We ran r2SCAN+rVV10 on a-Sb30As18Ge7Se45 (remark: a learned potential made the glass) and found that its density is 5.075 g/cm³, its Young's modulus is 21.606 GPa, its mean coordination is 2.680, its mean bond length is 2.587 Å and its formation energy is -0.096 eV/atom.
We ran r2SCAN+rVV10 on a-Sb36Ge34Te30 (remark: a learned potential made the glass) and found that its density is 5.79 g/cm³.
When amorphous Ga22Se78 is calculated with r2SCAN+rVV10 (remark: a learned potential made the glass), the density is 4.47 g/cm³.
When a-Ge5Se95 is calculated with r2SCAN+rVV10 (remark: a learned potential made the glass), the density is 4.19 g/cm³.
We ran r2SCAN+rVV10 on a-Hf0.5Zr0.34Al0.16O1.326N0.396 (remark: a learned potential made the glass) and found that its density is 7.47 g/cm³.
We ran r2SCAN+rVV10 on amorphous Hf46Si36Zr18 oxide (remark: a learned potential made the glass) and found that its density is 6.06 g/cm³.
When a-As16Sb8Se76 is calculated with a learned potential, the density is 4.413 g/cm³ and the number density is 32.509 atoms/nm³.
When amorphous 59Ta2O5-41La2O3 (mol%) is calculated with r2SCAN+rVV10 (remark: a learned potential made the glass), the density is 7.337 g/cm³, the Young's modulus is 87.695 GPa, the mean coordination of the cations is 6.474, the mean bond length is 2.224 Å and the formation energy is -3.380 eV/atom.